Calculated properties

RbNbO2Cl2 in P21/m, monoclinic was studied in r²SCAN+rVV10, where its magnetic moment equals 0.00 Bohr magnetons per atom.